Relaxed structures from a DFT study of interstitial Ru in Ga3AlP4 (P-43m)

They can include metastable forms and reference structures, such as a clean host or a free molecule. Learned potentials proposed many of the starting structures, and made any amorphous part.

A periodic cell (Al12Ga36P48Ru, charge -1, atomic moments summing to 0.9 μB), relaxed in r2SCAN:
97
Lattice="5.4595 10.9189 5.4595 5.4595 5.4595 -10.9189 -5.4595 10.9189 -5.4595" pbc="T T T"
P 1.323 17.812 -14.956
Ga -0.007 13.658 -13.65
Ga 2.728 10.931 -13.649
Ga 2.736 16.38 -13.636
Ga 2.729 21.836 -13.641
P 4.095 12.267 -12.257
P 1.356 15.023 -12.291
P 4.09 23.199 -12.278
Ga 2.745 8.185 -10.92
Al 0.002 10.916 -10.918
Al 5.455 10.906 -10.902
Ga 2.728 13.657 -10.93
Al -0.003 16.392 -10.932
Ga 2.734 19.117 -10.92
P 1.369 12.289 -9.571
P 6.823 12.283 -9.553
P -1.366 15.035 -9.57
P 4.096 15.022 -9.559
P 1.363 17.753 -9.561
P 6.818 23.217 -9.551
P 4.086 9.563 -9.538
P 4.097 20.482 -9.549
Ga 2.742 5.464 -8.199
Ga 0.008 8.2 -8.182
Ga 2.711 10.925 -8.178
Ga 0.019 13.673 -8.236
Ga 5.459 13.651 -8.187
Ga 2.734 16.389 -8.191
Ga 5.466 19.112 -8.188
Ga 2.73 21.847 -8.184
Ga 5.436 8.221 -8.148
P -1.327 12.356 -6.883
P 4.079 6.841 -6.814
P 1.335 9.582 -6.809
P 6.82 9.578 -6.802
P 4.093 12.29 -6.819
P 1.37 15.018 -6.84
P 6.827 15.02 -6.825
P 4.103 17.748 -6.825
P 1.364 20.479 -6.822
P 6.829 20.475 -6.825
P 4.097 23.208 -6.817
Ga 2.724 2.737 -5.457
Al 0 5.47 -5.459
Ga -2.731 8.194 -5.457
Ga 2.709 8.211 -5.459
Al -5.38 10.919 -5.458
Al -0.08 10.928 -5.45
Ga 2.717 13.647 -5.455
Ga -2.724 13.668 -5.461
Ga 8.205 13.665 -5.451
Al 0.003 16.363 -5.469
Al 5.465 16.381 -5.455
Ga 2.737 19.114 -5.455
Ru -2.723 10.931 -5.445
Al 5.459 10.937 -5.442
P 1.372 6.824 -4.095
P 4.089 9.566 -4.089
P 1.343 12.283 -4.107
P 6.826 12.301 -4.089
P -1.363 15.019 -4.09
P 4.092 15.018 -4.097
P 9.576 15.035 -4.104
P 1.368 17.728 -4.12
P 6.825 17.751 -4.096
P 4.102 20.478 -4.09
P -1.32 9.502 -4.024
Ga -0.016 19.072 -2.762
Ga -0.003 2.731 -2.721
Ga 2.73 5.457 -2.731
Ga 0.019 8.148 -2.691
Ga 5.457 8.192 -2.728
Ga 2.715 10.933 -2.732
Ga 0.003 13.65 -2.732
Ga 5.459 13.659 -2.724
Ga 2.737 16.391 -2.727
Ga 2.721 21.838 -2.738
P 1.359 4.103 -1.364
P 4.096 6.822 -1.362
P 1.37 9.557 -1.357
P -1.359 12.294 -1.361
P 4.093 12.291 -1.362
P 1.365 15.025 -1.368
P 6.824 15.029 -1.37
P 4.102 17.757 -1.365
P 1.321 20.424 -1.435
Ga 2.731 8.194 0.002
Al 0.004 10.926 -0.001
Al 5.459 10.925 0.006
Ga 2.731 13.66 0.002
Al 0.005 16.387 0.006
P 4.09 9.557 1.36
P 1.371 12.288 1.365
P 6.817 12.297 1.363
P 4.097 15.025 1.367
Ga 2.747 10.931 2.743
P 4.121 12.279 4.112

A periodic cell (Al12Ga36P48Ru, charge +1, atomic moments summing to 0.9 μB), relaxed in r2SCAN:
97
Lattice="5.4595 10.9189 5.4595 5.4595 5.4595 -10.9189 -5.4595 10.9189 -5.4595" pbc="T T T"
P 1.279 17.744 -15.023
Ga 2.722 10.931 -13.644
Ga 2.563 16.317 -13.578
Ga 2.719 21.797 -13.643
P 4.086 12.309 -12.287
P 1.298 14.961 -12.233
Ga 2.721 19.114 -10.953
Al 5.434 10.941 -10.91
Ga 2.721 13.632 -10.887
Al -0.021 16.384 -10.887
Al 5.449 21.855 -10.903
P 4.074 9.56 -9.565
P 4.1 15.013 -9.563
P 1.381 17.741 -9.563
P 6.804 17.74 -9.567
P 4.084 20.469 -9.568
P 1.332 12.281 -9.538
P -1.373 15.005 -9.531
Ga 5.417 8.202 -8.174
Ga -2.744 10.906 -8.152
Ga 2.736 10.935 -8.199
Ga 5.472 13.643 -8.197
Ga 2.746 16.384 -8.194
Ga 0.014 19.095 -8.184
Ga 5.453 19.111 -8.196
Ga 2.717 21.831 -8.194
Ga 5.422 24.541 -8.201
Ga 0.001 13.658 -8.142
P 1.413 9.515 -6.862
P 4.084 6.809 -6.815
P 6.8 9.549 -6.829
P 4.105 12.284 -6.829
P 1.39 15.016 -6.827
P 6.822 15.01 -6.832
P 4.103 17.745 -6.823
P 9.529 17.741 -6.837
P 1.367 20.465 -6.824
P 6.81 20.486 -6.831
P 4.078 23.191 -6.82
P -1.361 12.271 -6.748
Al -0.007 5.462 -5.457
Ga -2.744 8.233 -5.467
Al 0.125 10.866 -5.506
Al 5.454 10.914 -5.455
Ga 8.173 13.632 -5.467
Ga -2.888 13.711 -5.531
Ga 2.76 13.661 -5.469
Al 0.011 16.333 -5.465
Al 5.466 16.375 -5.465
Al 10.87 16.359 -5.476
Ga 2.727 19.1 -5.458
Ga 8.174 19.112 -5.473
Al 5.441 21.83 -5.453
Ga 2.725 2.726 -5.45
Ga 2.74 8.172 -5.444
P 1.338 6.844 -4.092
P 4.104 9.54 -4.09
P -1.37 9.636 -4.094
Ru -1.37 12.283 -4.092
P 1.419 12.278 -4.094
P 6.81 12.279 -4.096
P -1.365 14.945 -4.098
P 4.107 15.023 -4.089
P 9.529 15.002 -4.097
P 1.349 17.733 -4.101
P 6.826 17.741 -4.104
P 4.081 20.474 -4.076
Ga 2.728 5.485 -2.741
Ga 0.003 8.235 -2.715
Ga 2.765 10.903 -2.71
Ga 5.464 13.65 -2.722
Ga 0.154 13.716 -2.657
Ga 2.756 16.412 -2.739
Ga 8.175 16.371 -2.726
Ga -0.015 19.091 -2.736
Ga 5.458 19.096 -2.742
P 1.298 4.142 -1.42
P 4.108 6.802 -1.356
P 1.39 9.553 -1.358
P -1.361 12.281 -1.423
P 4.115 12.281 -1.35
P 6.82 15.014 -1.352
P -1.376 17.724 -1.374
P 1.33 20.471 -1.368
P 1.429 15.067 -1.315
P 4.097 17.771 -1.348
Ga 2.745 8.173 0.002
Al 0.002 10.905 -0.031
Al 5.472 10.905 0.01
Ga 2.751 13.627 0.023
P 1.378 6.81 1.358
P 4.094 9.547 1.361
P 6.831 12.278 1.379
P 4.084 15.024 1.368
P 1.37 17.764 1.361
Ga 2.717 10.908 2.714
Ga 5.428 13.629 2.706

A periodic cell (Al6Ga18P24Ru, atomic moments summing to 1.6 μB), relaxed in r2SCAN with forces of up to 0.16 eV/Å left:
49
Lattice="-5.4595 -5.4595 5.4595 -5.4595 5.4595 5.4595 -5.4595 0 -10.9189" pbc="T T T"
P -6.83 1.354 -6.823
Ga -8.189 -2.668 -5.462
Al -5.447 0.003 -5.465
Ga -8.179 2.72 -5.465
P -6.802 -1.357 -4.091
P -9.539 1.36 -4.103
P -12.27 4.098 -4.101
P -9.573 -4.047 -4.044
Ga -10.869 2.748 -2.77
Ga -10.96 -2.708 -2.688
Ga -8.189 -0.012 -2.732
Ga -2.717 -0.007 -2.732
Ga -5.428 2.663 -2.668
P -6.803 -4.074 -1.355
P -9.561 -1.355 -1.357
P -4.089 -1.366 -1.373
P -12.273 1.417 -1.424
P -9.537 4.099 -1.372
P -6.835 1.331 -1.344
Ga -8.191 -2.722 0
Ru -13.64 0.045 -0.005
Al -10.927 -0.008 0.032
Al -5.456 -0.024 0
Ga -8.188 2.73 -0.006
P -4.079 1.337 1.341
P -6.829 4.095 1.35
P -9.541 -4.101 1.364
P -12.213 -1.423 1.424
P -6.823 -1.368 1.369
P -9.554 1.371 1.359
Ga -5.466 -2.733 2.73
Ga -8.197 -0.007 2.723
Ga -2.727 -0.013 2.725
Ga -10.907 2.728 2.725
Ga -5.486 2.666 2.673
Ga -13.604 0.008 2.764
P -4.158 4.046 4.037
P -6.821 -4.089 4.092
P -9.543 -1.362 4.106
P -4.113 -1.356 4.086
P -6.834 1.355 4.092
Ga -8.182 -2.728 5.459
Al -10.917 -0.002 5.458
Al -5.465 0.006 5.461
Ga -8.181 2.739 5.453
P -6.832 -1.36 6.826
P -9.568 1.387 6.808
Ga -8.227 0.005 8.143
Al -10.913 0.001 10.889

A periodic cell (Al6Ga18P24Ru, atomic moments summing to 1.6 μB), relaxed in r2SCAN with forces of up to 0.18 eV/Å left:
49
Lattice="-5.4595 -5.4595 5.4595 -5.4595 5.4595 5.4595 -5.4595 0 -10.9189" pbc="T T T"
Ga -8.171 -0.015 -8.205
P -6.8 1.348 -6.844
Ga -8.158 -2.715 -5.47
Al -5.456 -0.009 -5.458
Ga -8.199 2.684 -5.524
P -9.586 -4.078 -4.068
P -6.814 -1.366 -4.089
P -9.531 1.349 -4.119
Ga -10.879 2.761 -2.817
Ga -10.922 -2.69 -2.708
Ga -8.184 -0.009 -2.73
Ga -2.708 -0.017 -2.741
Ga -5.376 2.666 -2.68
P -6.801 -4.076 -1.366
P -4.08 -1.373 -1.381
P -6.812 1.342 -1.359
P -12.239 1.432 -1.444
P -9.571 4.081 -1.366
P -9.551 -1.352 -1.344
Ga -8.175 -2.726 -0.003
Al -16.347 -0.008 -0.015
Al -10.926 0.037 -0.027
Al -5.443 -0.023 -0.004
Ga -8.191 2.719 -0.024
Ru -13.482 -0.126 0.08
P -4.077 1.35 1.349
P -6.837 4.098 1.315
P -9.523 -4.115 1.35
P -6.811 -1.373 1.365
P -9.541 1.361 1.356
P -12.243 -1.43 1.487
Ga -5.449 -2.736 2.723
Ga -8.181 -0.011 2.716
Ga -10.899 2.727 2.712
Ga -5.504 2.703 2.653
Ga -13.654 0.013 2.795
P -4.123 4.045 4.012
P -6.804 -4.106 4.079
P -9.52 -1.369 4.107
P -4.087 -1.367 4.08
P -6.82 1.358 4.076
Al -10.906 -0.001 5.445
Al -5.447 0.001 5.437
Ga -8.18 2.722 5.441
Ga -8.159 -2.746 5.457
P -6.805 -1.362 6.806
P -9.551 1.371 6.809
P -6.815 4.101 6.782
Ga -8.174 -0.011 8.143

A periodic cell (Al6Ga18P24Ru, atomic moments summing to 1.6 μB), relaxed in r2SCAN with forces of up to 0.11 eV/Å left:
49
Lattice="-5.4595 -5.4595 5.4595 -5.4595 5.4595 5.4595 -5.4595 0 -10.9189" pbc="T T T"
Ru -5.129 -0.087 -8.126
P -6.882 1.355 -6.833
Ga -8.118 -2.672 -5.513
Al -5.475 0.026 -5.443
Ga -8.211 2.763 -5.447
P -9.577 -3.952 -4.211
P -6.831 -1.334 -4.08
P -9.56 1.358 -4.107
Ga -10.949 2.684 -2.765
Ga -10.92 -2.689 -2.739
Ga -5.454 -2.708 -2.75
Ga -8.214 0.001 -2.725
Ga -2.753 0.019 -2.737
P -6.81 -4.066 -1.371
P -9.563 -1.358 -1.353
P -4.115 -1.345 -1.386
P -12.292 1.348 -1.377
P -6.814 1.346 -1.379
P -9.575 3.953 -1.202
Ga -8.191 -2.723 -0.005
Al -10.916 0.012 0.005
Al -5.468 -0.005 -0.001
Ga -8.099 2.672 0.064
P -9.558 -4.075 1.355
P -12.277 -1.355 1.368
P -6.832 -1.362 1.366
P -1.426 -1.367 1.37
P -9.548 1.353 1.386
P -4.137 1.387 1.36
P -6.815 4.121 1.39
Ga -10.919 -2.726 2.73
Ga -5.488 -2.733 2.742
Ga -8.199 -0.018 2.745
Ga -2.822 0.003 2.733
Ga -13.599 0.055 2.695
Ga -5.475 2.744 2.752
P -6.862 -4.09 4.096
P -9.57 -1.367 4.107
P -4.135 -1.367 4.107
P -6.836 1.363 4.099
P -4.131 4.113 4.12
Ga -8.232 2.729 5.423
Al -5.475 -5.428 5.473
Ga -8.208 -2.727 5.469
Al -10.924 0.012 5.459
Al -5.489 -0.005 5.477
P -6.875 -1.346 6.842
P -9.579 1.383 6.829
Ga -8.238 0.009 8.201

A periodic cell (Al12Ga36P48Ru, charge -2), relaxed in r2SCAN:
97
Lattice="5.4595 10.9189 5.4595 5.4595 5.4595 -10.9189 -5.4595 10.9189 -5.4595" pbc="T T T"
Ga 0.003 13.653 -13.642
P 1.366 15.021 -12.281
P 4.093 23.209 -12.262
Ga 2.734 8.192 -10.915
Al 0.01 10.922 -10.905
Ga 2.733 13.647 -10.914
Al 0.001 16.381 -10.905
Ga 2.729 19.099 -10.925
P 4.096 9.561 -9.552
P 1.371 12.289 -9.551
P -1.371 15.025 -9.554
P 4.118 15.019 -9.575
P 4.094 20.481 -9.556
P 6.827 12.278 -9.532
P 1.383 17.734 -9.547
Ga 2.734 5.475 -8.179
Ga 0.013 8.212 -8.17
Ga 5.465 8.188 -8.188
Ga -2.73 10.921 -8.187
Ga 2.729 10.927 -8.175
Ga 5.448 13.642 -8.187
Ga 0.004 13.654 -8.174
Ga 2.767 16.37 -8.204
Ga 0.011 19.072 -8.178
Ga 5.464 19.112 -8.19
Ga 2.726 21.84 -8.184
Ga 8.165 10.916 -8.14
P -1.396 12.279 -6.864
P 1.39 15.073 -6.903
P 4.094 6.837 -6.812
P 1.353 9.59 -6.808
P 6.798 9.557 -6.795
P 4.075 12.306 -6.813
P 6.819 15.023 -6.822
P 4.111 17.747 -6.825
P 1.368 20.466 -6.819
P 6.829 20.482 -6.828
P 4.098 23.204 -6.816
Ga 2.73 2.739 -5.45
Al 0.006 5.474 -5.453
Ga 2.724 8.22 -5.454
Ga 8.188 13.656 -5.451
Ga -2.714 8.21 -5.445
Al -5.444 10.924 -5.447
Al 5.43 10.929 -5.45
Al 0.025 11.017 -5.429
Ga 2.679 13.636 -5.431
Ga -2.696 13.659 -5.445
Al 0.008 16.292 -5.444
Al 5.453 16.375 -5.447
Ga 2.732 19.091 -5.449
Ru 0.101 13.632 -5.317
P 1.369 6.837 -4.091
P 4.123 9.538 -4.072
P -1.352 9.588 -4.105
P -4.086 12.292 -4.091
P 6.814 12.291 -4.09
P 4.083 15.016 -4.098
P 9.551 15.025 -4.087
P -1.447 15.089 -4.052
P 1.355 17.724 -4.104
P 6.821 17.752 -4.092
P 4.098 20.47 -4.099
P 1.466 12.172 -3.989
Ga 0.02 13.635 -2.762
Ga 0.012 2.741 -2.724
Ga -2.721 5.473 -2.724
Ga 2.738 5.471 -2.718
Ga 0.004 8.218 -2.735
Ga -2.718 10.927 -2.73
Ga 2.791 10.877 -2.664
Ga 5.45 13.663 -2.726
Ga 2.728 16.38 -2.729
Ga 0.009 19.09 -2.724
P 1.372 4.102 -1.364
P -1.351 6.835 -1.364
P -1.358 12.303 -1.379
P 1.361 15.016 -1.371
P 6.825 15.027 -1.362
P 4.097 17.752 -1.361
P 1.359 20.471 -1.36
P 4.118 6.803 -1.34
P 1.384 9.536 -1.333
P 4.128 12.29 -1.329
Al 0.015 5.46 0.005
Ga 2.739 8.153 0.016
Al 0.007 10.928 -0.025
Al 5.474 10.915 0.017
Ga 2.734 13.664 -0.004
Al 0.01 16.375 -0.002
P 4.1 9.547 1.371
P 1.37 12.29 1.356
P 6.821 12.285 1.363
P 4.101 15.027 1.37
P 1.366 17.751 1.365
Ga 2.733 10.92 2.729
P 4.103 12.285 4.099

A periodic cell (Al6Ga18P24Ru, charge -2), relaxed in r2SCAN:
49
Lattice="-5.4595 -5.4595 5.4595 -5.4595 5.4595 5.4595 -5.4595 0 -10.9189" pbc="T T T"
Ga -8.176 -0.006 -8.173
P -9.557 -1.359 -6.808
P -6.809 1.389 -6.846
Al -10.919 0.007 -5.451
Al -5.437 0.032 -5.492
Ga -8.198 -2.719 -5.408
Ga -8.175 2.721 -5.447
P -9.64 -4.148 -4.175
P -6.749 -1.302 -4.162
P -12.275 -1.363 -4.091
P -9.546 1.353 -4.087
Ga -2.747 0.006 -2.756
Ru -8.184 -2.757 -2.718
Ga -10.875 -2.717 -2.739
Ga -5.501 -2.721 -2.724
Ga -8.187 -0.053 -2.731
Ga -13.627 0.007 -2.709
Ga -10.905 2.727 -2.715
Ga -5.467 2.727 -2.744
P -4.1 -1.36 -1.375
P -6.829 1.355 -1.377
P -9.535 4.12 -1.381
P -9.635 -1.292 -1.302
P -12.297 1.393 -1.341
Ga -8.181 -2.712 -0.051
Al -10.945 0.033 0.037
Al -5.457 0.007 -0.013
Ga -8.203 2.723 -0.016
P -9.538 -4.066 1.336
P -6.818 -1.359 1.345
P -12.305 -1.343 1.384
P -9.564 1.389 1.385
P -4.078 1.355 1.358
P -6.831 4.063 1.379
Ga -5.457 -2.719 2.728
Ga -8.197 -0.006 2.713
Ga -13.647 0.059 2.728
Ga -5.458 2.701 2.729
P -6.823 -4.111 4.068
P -9.538 -1.388 4.093
P -6.839 1.357 4.1
P -4.084 4.065 4.077
P -12.197 1.31 4.175
Al -5.474 5.418 5.435
Ga -8.162 -2.741 5.451
Al -10.906 -0.041 5.481
Ga -8.214 2.723 5.464
P -9.551 1.349 6.844
P -6.837 4.069 6.826

A periodic cell (Al12Ga36P48Ru, charge -1, atomic moments summing to 0.8 μB), relaxed in r2SCAN with forces of up to 0.14 eV/Å left:
97
Lattice="5.4595 10.9189 5.4595 5.4595 5.4595 -10.9189 -5.4595 10.9189 -5.4595" pbc="T T T"
Ga 0.022 13.627 -13.63
P 1.379 15.02 -12.281
Ga 2.732 8.238 -10.941
Al -0.001 10.919 -10.913
Ga 2.735 13.655 -10.921
Al 0.018 16.39 -10.923
Ga 2.74 19.128 -10.926
P 4.099 9.572 -9.554
P 1.368 12.288 -9.557
P -1.354 15.03 -9.563
P 4.1 15.018 -9.562
P 1.381 17.757 -9.561
P 4.098 20.499 -9.559
Ga 2.762 5.469 -8.177
Ga -0.02 8.191 -8.172
Ga 5.47 8.2 -8.199
Ga -2.736 10.924 -8.188
Ga 2.727 10.915 -8.186
Ga 5.43 13.582 -8.241
Ga 0.007 13.658 -8.191
Ga 2.751 16.395 -8.186
Ga 8.129 16.376 -8.178
Ga 0.01 19.118 -8.197
Ga 5.464 19.123 -8.196
Ga 2.727 21.862 -8.195
P 6.742 14.924 -6.891
P 4.118 6.845 -6.818
P 1.358 9.562 -6.825
P 6.83 9.576 -6.833
P -1.36 12.292 -6.828
P 4.078 12.276 -6.821
P 1.373 15.031 -6.83
P 4.116 17.761 -6.826
P 1.37 20.483 -6.835
P 6.82 20.501 -6.838
P 4.104 23.199 -6.813
Ru 8.217 16.498 -5.637
Ga 2.742 2.746 -5.482
Al 0.005 5.479 -5.482
Ga -2.739 8.214 -5.466
Ga 2.74 8.204 -5.465
Al 0.007 10.933 -5.458
Al 5.47 10.938 -5.459
Ga -2.739 13.647 -5.465
Ga 2.755 13.682 -5.455
Ga 8.202 13.675 -5.472
Al 0.009 16.39 -5.461
Al 5.542 16.403 -5.513
Al 10.869 16.395 -5.452
Ga 2.74 19.113 -5.468
P 1.368 6.839 -4.107
P -1.363 9.572 -4.094
P 4.101 9.572 -4.097
P -4.098 12.286 -4.098
P 1.375 12.304 -4.104
P 6.824 12.311 -4.1
P -1.364 15.022 -4.106
P 4.13 15.064 -4.118
P 1.365 17.762 -4.1
P 4.096 20.479 -4.093
P 9.584 14.985 -4.042
P 6.832 17.793 -4.05
Ga -2.725 5.469 -2.744
Ga 2.74 5.478 -2.736
Ga 0.004 8.2 -2.733
Ga -2.731 10.939 -2.731
Ga 2.738 10.938 -2.73
Ga 0.003 13.657 -2.737
Ga 5.456 13.672 -2.745
Ga 2.742 16.389 -2.745
Ga 0.005 19.138 -2.733
P 1.371 4.096 -1.398
P -1.359 6.829 -1.372
P 4.107 6.839 -1.37
P 1.37 9.57 -1.369
P -1.356 12.293 -1.364
P 4.103 12.304 -1.368
P 1.362 15.032 -1.382
P 6.824 15.027 -1.378
P -1.353 17.766 -1.378
P 4.081 17.757 -1.361
P 1.35 20.502 -1.358
Al 0.006 5.444 -0.025
Ga 2.747 8.213 0.001
Al 0.012 10.933 0.004
Al 5.459 10.924 -0.009
Ga 2.728 13.665 -0.011
Al 0.004 16.398 -0.012
P 1.376 6.81 1.32
P 6.848 12.286 1.325
P 4.096 15.045 1.333
P 4.089 9.591 1.376
P 1.369 12.309 1.356
P 1.376 17.752 1.353
Ga 5.494 13.676 2.641
Ga 2.741 5.479 2.724
P 4.219 12.408 4.082

A periodic cell (Al12Ga36P48Ru, charge -1, atomic moments summing to 0.8 μB), relaxed in r2SCAN:
97
Lattice="5.4595 10.9189 5.4595 5.4595 5.4595 -10.9189 -5.4595 10.9189 -5.4595" pbc="T T T"
P 1.178 15.038 -12.46
P 4.081 17.793 -12.293
Ru 2.667 16.079 -11.066
Ga 2.732 8.188 -10.922
Al 0.013 10.914 -10.915
Ga 2.788 13.644 -10.905
Ga -2.716 13.656 -10.916
Al 5.404 16.335 -10.932
Al 0.045 16.364 -10.92
Ga 2.717 19.144 -10.914
P 4.096 9.552 -9.555
P 1.379 12.293 -9.571
P -1.355 15.024 -9.556
P 1.362 17.791 -9.533
P 4.102 20.484 -9.545
P 4.195 15.014 -9.428
Ga 2.755 5.461 -8.172
Ga 5.457 8.175 -8.186
Ga -2.724 10.92 -8.186
Ga 2.722 10.915 -8.197
Ga 0.003 13.647 -8.205
Ga 2.729 16.377 -8.186
Ga 8.171 16.382 -8.201
Ga 5.463 19.099 -8.195
Ga 2.719 21.826 -8.181
Ga 5.42 24.472 -8.246
Ga 5.486 13.583 -8.136
P 4.106 6.83 -6.799
P 1.358 9.555 -6.831
P 6.809 9.566 -6.836
P -1.363 12.289 -6.825
P 4.084 12.254 -6.8
P 1.358 15.012 -6.836
P 6.832 15.004 -6.818
P 4.1 17.754 -6.815
P 1.353 20.476 -6.814
P 6.826 20.472 -6.833
P 4.081 23.174 -6.815
Al 0.008 5.453 -5.459
Ga 2.733 8.193 -5.467
Al -5.454 10.912 -5.454
Al -0.004 10.912 -5.469
Ga 2.721 13.648 -5.467
Ga 8.192 13.647 -5.46
Ga -2.735 13.653 -5.466
Al -0.001 16.372 -5.468
Al 5.462 16.376 -5.465
Ga 2.736 19.114 -5.461
Al 5.45 10.898 -5.445
P 1.368 6.826 -4.105
P -1.354 9.541 -4.113
P 4.086 9.55 -4.08
P -4.089 12.291 -4.108
P 1.355 12.279 -4.106
P 6.82 12.279 -4.099
P -1.362 15.012 -4.098
P 4.094 15.012 -4.103
P 9.552 15 -4.1
P 1.363 17.745 -4.106
P 6.835 17.733 -4.097
P 4.099 20.474 -4.09
Ga -2.721 10.891 -2.767
Ga 2.732 5.455 -2.739
Ga -0.002 8.182 -2.733
Ga 5.446 8.185 -2.711
Ga 2.719 10.918 -2.727
Ga 0.01 13.647 -2.737
Ga 5.458 13.645 -2.73
Ga -2.728 16.372 -2.736
Ga 2.732 16.38 -2.738
Ga -0.002 19.105 -2.734
Ga 5.466 19.099 -2.733
P 1.363 4.097 -1.376
P -1.361 6.814 -1.373
P 4.081 6.82 -1.356
P 1.348 9.555 -1.373
P 4.091 12.285 -1.362
P 1.375 15.008 -1.382
P 6.828 15.011 -1.369
P -1.362 17.735 -1.366
P 4.103 17.734 -1.371
P 1.366 20.47 -1.369
Al -0.004 5.449 -0.008
Ga 2.715 8.194 -0.003
Al 5.457 10.922 0.005
Ga 2.722 13.643 0.004
Al 0.006 16.352 -0.019
Ga 2.735 19.1 -0.007
P 1.341 12.274 1.335
P 1.375 17.704 1.326
P 1.363 6.811 1.358
P 4.088 9.556 1.362
P 6.828 12.284 1.361
P 4.101 15.005 1.358
Ga 5.462 13.64 2.73
Ga 2.739 16.369 2.724
P 4.093 12.274 4.094

A periodic cell (Al6Ga18P24Ru, charge -1, atomic moments summing to 0.9 μB), relaxed in r2SCAN:
49
Lattice="-5.4595 -5.4595 5.4595 -5.4595 5.4595 5.4595 -5.4595 0 -10.9189" pbc="T T T"
P -6.844 1.373 -6.862
Ga -8.259 -2.731 -5.492
Al -5.49 0.008 -5.5
Ga -8.211 2.721 -5.476
P -9.654 -4.155 -4.219
P -6.808 -1.342 -4.141
P -9.586 1.36 -4.113
P -4.131 1.365 -4.125
Ga -10.938 -2.73 -2.771
Ga -2.772 -0.002 -2.766
Ga -5.495 2.729 -2.755
Ru -8.323 -2.728 -2.736
Ga -5.491 -2.723 -2.725
Ga -8.233 -0.006 -2.738
Ga -10.943 2.725 -2.743
P -4.121 -1.352 -1.373
P -12.318 1.378 -1.371
P -6.857 1.368 -1.386
P -9.585 4.107 -1.389
P -9.64 -1.304 -1.297
Ga -8.203 -2.734 -0.005
Al -10.985 0.021 0.022
Al -5.494 0.006 -0.025
Ga -8.237 2.723 -0.026
P -6.844 -1.357 1.346
P -4.119 1.36 1.336
P -12.335 -1.359 1.362
P -1.416 -1.392 1.352
P -9.599 1.374 1.363
P -6.862 4.069 1.352
Ga -5.49 -2.734 2.714
Ga -13.69 0.028 2.713
Ga -8.229 -0.006 2.703
Ga -2.758 0.001 2.714
Ga -5.49 2.707 2.705
P -6.862 -4.109 4.058
P -9.574 -1.383 4.077
P -4.141 -1.347 4.076
P -12.251 1.326 4.143
P -6.865 1.359 4.075
P -4.127 4.067 4.064
Ga -8.202 -2.739 5.436
Ga -8.238 2.714 5.444
Al -5.527 5.403 5.416
Al -10.932 -0.038 5.465
Al -5.501 0.005 5.45
P -6.858 -1.36 6.808
P -9.581 1.351 6.825
Ga -8.213 -0.003 8.189

A periodic cell (Al6Ga18P24Ru, charge +2), relaxed in HSE06:
49
Lattice="-5.4595 -5.4595 5.4595 -5.4595 5.4595 5.4595 -5.4595 0 -10.9189" pbc="T T T"
P -6.798 1.384 -6.823
Ga -8.314 -2.593 -5.607
Ga -8.191 2.767 -5.491
Al -5.464 0.013 -5.447
P -9.469 -4.09 -4.113
P -6.811 -1.428 -4.109
P -12.258 -1.346 -4.094
P -9.536 1.384 -4.105
P -12.242 4.112 -4.087
Ga -10.896 -2.729 -2.753
Ga -8.167 0.008 -2.764
Ga -2.677 0.052 -2.754
Ga -10.917 2.718 -2.727
Ga -5.301 -2.59 -2.619
P -9.486 -1.4 -1.438
P -6.818 1.387 -1.4
P -3.997 -1.262 -1.298
P -12.304 1.369 -1.307
P -9.611 4.049 -1.307
Al -10.819 -0.078 -0.115
Ga -8.166 -2.735 -0.036
Al -16.331 -0.007 -0.02
Al -5.465 0.049 0.003
Ga -8.18 2.726 -0.008
P -9.542 -4.079 1.342
P -12.263 -1.282 1.345
P -6.835 -1.345 1.327
Ru -12.265 1.377 1.346
P -6.823 4.114 1.33
P -9.614 1.372 1.355
P -4.084 1.394 1.351
Ga -10.882 -2.692 2.726
Ga -5.477 -2.724 2.682
Ga -8.211 -0.018 2.727
Ga -2.698 0.048 2.695
Ga -5.468 2.738 2.699
Ga -13.738 -0.113 2.832
P -4.166 -1.261 4.001
P -12.239 1.377 4.01
P -6.777 -4.074 4.103
P -9.526 -1.374 4.099
P -6.841 1.381 4.057
P -4.103 4.085 4.071
Al -10.883 -0.008 5.425
Ga -8.157 -2.724 5.461
Al -5.484 0.053 5.456
Ga -8.143 2.734 5.476
P -9.543 1.377 6.808
Ga -8.21 -0.02 8.189

A periodic cell (Al6Ga18P24Ru, charge +1, net moment 1 μB), relaxed in HSE06:
49
Lattice="-5.4595 -5.4595 5.4595 -5.4595 5.4595 5.4595 -5.4595 0 -10.9189" pbc="T T T"
Ga -8.169 0.039 -8.206
P -6.83 1.384 -6.798
Ga -8.344 -2.646 -5.543
Al -5.468 -0.001 -5.453
Ga -8.201 2.78 -5.461
Al -10.928 0.046 -5.442
P -9.611 -4.088 -4.102
P -6.804 -1.426 -4.11
P -9.538 1.387 -4.081
P -12.272 4.092 -4.075
Ga -8.156 -0.008 -2.762
Ga -2.69 0.047 -2.776
Ga -10.96 -2.72 -2.738
Ga -13.669 0.002 -2.705
Ga -10.924 2.717 -2.7
P -9.51 -1.397 -1.436
P -6.786 1.382 -1.421
P -4.003 -1.285 -1.328
P -12.298 1.367 -1.296
P -9.58 4.05 -1.307
Ga -8.157 -2.737 -0.063
Al -10.788 -0.041 -0.073
Al -5.452 0.037 -0.013
Al -0.024 -0.004 -0.013
Ga -8.115 2.731 -0.015
P -9.541 -4.073 1.321
P -6.81 -1.365 1.315
P -12.266 -1.278 1.343
Ru -12.269 1.372 1.349
P -9.486 1.367 1.336
P -6.785 4.133 1.328
P -4.083 1.387 1.35
Ga -10.878 -2.679 2.699
Ga -5.467 -2.727 2.685
Ga -8.145 -0.005 2.714
Ga -5.453 2.747 2.707
Ga -13.785 -0.063 2.783
Ga -10.73 2.815 2.782
P -4.157 -1.285 4.031
P -12.238 1.373 4
P -6.81 -4.07 4.079
P -9.508 -1.356 4.071
P -6.808 1.384 4.08
P -4.117 4.106 4.093
Al -10.877 0.008 5.4
Ga -8.169 -2.713 5.454
Ga -8.155 2.727 5.473
P -6.83 -1.328 6.829
P -9.544 1.369 6.81
